Simulation summary

SrMgAg5 (space group I-4m2), (100) surface, 10.8 Å film by hybrid DFT (HSE06) => calculated energy band gap 0.00 eV
CsAgTeCl6(11-20) slab (space group P312, #149), 10.4 Å film by DFT (PBEsol) => ionization potential 6.27 eV
CoNiCu2 (space group R3m) by PET-OMat-S (machine-learned potential) => atomic volume 11.3 Å^3/atom
Zr6CoIn2 (space group P-62m, #189), point defect Hf_Zr (13-fold site), 1 in 18 by r2SCAN+SOC => substitution energy 0.17 eV
Fe2Co3Pt4 (space group C2/m, #12) by PBEsol+DMFT => largest screened d-shell local moment in the paramagnetic phase 2.553 μB, maximum short-time (τ = 0) d-shell moment 2.796 μB
SrRu2O6 (space group P63/mcm) by MACE-MPA-0 (machine-learned potential) => lowest ω_opt(Γ) (< 0 if imaginary) 43.76 1/cm
In4AsSb3 (space group I-42m) by r2SCAN+D3(BJ) => calculated energy band gap 0.00 eV
NbAuAl(11-20) slab (space group P-6m2, #187), 8.7 Å film by DFT (r2SCAN) => density of states within about 0.2 eV of the Fermi energy 0.480 states/eV per atom
TiCo2Al2 (space group R3m, #160) by PET-OMat-S (machine-learned potential) => stiffness matrix element C11 188.5 GPa, stiffness matrix element C12 66.49 GPa, stiffness matrix element C13 92.79 GPa, stiffness matrix element C33 250.8 GPa, stiffness matrix element C44 29.88 GPa
ScIn3GaN5 (space group Imm2, #44), point defect Al_In (site 1 of 3), 1 in 15 by r2SCANh => calculated largest spacing between adjacent energy levels near the Fermi level 1.436 eV, calculated electronic gap between occupied and empty levels 1.436 eV
In3Se2S (space group C2/m, #12), point defect P_S, 1 in 6 by DFT (LDA) (remark: doubtful: it includes the strain energy of another functional's geometry) => substitution energy 1.81 eV
Zr6CuBi2 (space group P-62m) by vdW-DF3-opt2 => density of states within about 0.4 eV of the Fermi energy 0.881 states/eV per atom
L12 Pt3Ag (space group Pm-3m, #221), point defect Sc_Ag, 1 in 8 by DFT (PBEsol) => density of states within about 0.4 eV of the Fermi energy 0.842 states/eV per atom
CsNaPH (space group P3m1), (11-20) surface, 5.1 Å film by DFT (PBEsol) => E_vac − E_CBM 1.48 eV
brownmillerite-type dicalcium aluminate, point defect Zn_Al (6-fold site), 1 in 8 by DFT (r2SCAN) => cell parameter a 14.45 angstrom, lattice parameter b 5.491 angstrom, c-axis length 5.210 angstrom, average of the 6 shortest interatomic distances from the doping site 2.071 angstrom, relative change in volume per atom 1.806 %
NaNiAsO4 (space group P-1) by PBEsol+DMFT => largest screened d-shell local moment in the paramagnetic phase 1.874 μB, maximum short-time (τ = 0) d-shell moment 1.908 μB
SnTiO3, neutral point defect V_Sn in a sheet, 30-atom cell by hybrid DFT (HSE06) => calculated largest spacing between adjacent energy levels near the Fermi level 3.360 eV, calculated electronic gap between occupied and empty levels 3.360 eV
MgY3Ir2RhZn2 (space group Amm2, #38) by hybrid DFT (HSE06) (remark: doubtful: it includes the strain energy of another functional's geometry) => formation energy per atom -0.77 eV/atom
Ta3Ir5 (space group Cmmm, #65), neutral point defect Ir_Ta (next to 10 Ir and 2 Ta), 32-atom cell by DFT (r2SCAN) => mean radial displacement of the defect's first coordination shell (positive outward) -0.023 angstrom, largest host-atom relaxation distance 0.158 angstrom
IrCo2Pt (space group R-3m, #166) by hybrid DFT (HSE06) => density of states within about 0.2 eV of the Fermi energy 0.458 states/eV per atom, spin polarization near EF -4.32 %, highest spin moment of any atom 2.130 μB
graphite (C) (space group P63/mmc), Cl substituting for C (site 1 of 2), 1 in 48 by r2SCAN+rVV10 (remark: doubtful: the cell's symmetry or starting geometry may have kept it from a lower structure) => substitution energy 10.05 eV
CaHfO3 (calcium hafnate) (space group R-3, #148), (11-20)-oriented surface, 5.5 Å film by HISS => calculated energy band gap 5.82 eV
Ga3VO7 (space group R3m, #160), point defect Ti_Ga, 1 in 9 by DFT (r2SCAN) => calculated largest spacing between adjacent energy levels near the Fermi level 2.675 eV, calculated electronic gap between occupied and empty levels 0.807 eV
Pd2Si (space group P31m), Bi substituting for Pd (4-fold site), 1 in 18 by hybrid DFT (HSE06) => substitution energy 4.35 eV